## B for Si in plane 3 (site 1, with 4 Si as neighbours) at a contact of amorphous Ti0.33Si0.67 on Si, sample 4
r²SCAN results
volume added by the dopant: -9.75 Å³
energy left once the dopant is taken out: 0.0017 eV
volume change left once the dopant is taken out, in size: 0.057 Å³

## Σ5(310) grain boundary in Mo with S in hole 1 and its roomy atom taken out and its tight atom taken out, in a 2-fold cell
PET-MAD (a learned potential) results
segregation energy per defect: -1.58 eV
excess volume: 0.937 Å

## Se-doped a-Ti₀.₅₀Si₀.₅₀/Si contact (wide sample 1, dopant on Si site 1 in plane 1, coordination: 2 Ti + 3 Si)
PET-MAD (a learned potential, unrelaxed) results
segregation energy from the bulk: -2.24 eV

## Al for Si in plane 4 (site 1, with 4 Si as neighbours) at a contact of amorphous Co0.50Si0.50 on Si, sample 1
r²SCAN results
volume added by the dopant: 1.92 Å³
energy left once the dopant is taken out: 0.00028 eV
volume change left once the dopant is taken out, in size: 0.025 Å³

## Sb-for-Si substitution at plane 3, site 1 (4-fold coordinated by Si) in a-Ni₀.₅₀Si₀.₅₀-on-Si contact sample 3
a tunnelling model on HSE06 (VASP, unrelaxed) results
log10 of the contact resistivity in Ω cm²: -9.35

## Si₀.₅Ge₀.₅ contacted by amorphous Ti₀.₅₀(Si,Ge)0.50 (sample 2) with Sb in place of Ge at site 3 of plane 5 (neighboring atoms: 2 Ge, 2 Si)
r2SCAN (VASP, relaxed, spin orbit: False) results
segregation energy from the bulk: -0.25 eV
shift of the electron barrier: -0.676 eV
volume added by the dopant: 8.78 Å³

## Σ13(510) W grain boundary with B at interstitial site 1
r2SCAN (CP2K, on a learned potential's structure) results
specific resistance: 1.018 fΩ m²

## As for Si in the film (site 5, with 8 Ti and 1 Ge as neighbours) at a contact of amorphous Ti0.62(Si,Ge)0.38 on Si0.5Ge0.5, sample 1
r²SCAN results
volume added by the dopant: 1.26 Å³
energy left once the dopant is taken out: 0.00014 eV
volume change left once the dopant is taken out, in size: 0.090 Å³

## Cu Σ11(113) GB + S_Cu (loose site, 3× cell)
PET-MAD (a learned potential) results
segregation energy per defect: -0.188 eV
excess volume: 0.584 Å

## oxygen on Al(111) at -2% strain
r2SCAN (our DFT code, free layers: 2, k points: 12, layers: 4) results
O adsorption energy at 1/4 ML: -4.50 eV
O adsorption energy from 1/4 to 1/2 ML: -4.72 eV
change in work function at 1/4 ML: -0.15 eV
upright O vibration at 1/4 ML: 411 cm⁻¹

## O/Be(0001) at -1% strain
PET-MAD (a learned potential) results
O adsorption energy at 1/4 ML: -4.44 eV
O adsorption energy from 1/4 to 1/2 ML: -4.34 eV
O adsorption energy from 1/2 to 1 ML: -2.52 eV
upright O vibration at 1/4 ML: 494 cm⁻¹

## oxygen on a monolayer of Zn on Au(111)
PET-MAD (a learned potential) results
O adsorption energy at 1/4 ML: -3.82 eV
O adsorption energy from 1/4 to 1/2 ML: -3.55 eV
O adsorption energy from 1/2 to 1 ML: -2.02 eV
upright O vibration at 1/4 ML: 278 cm⁻¹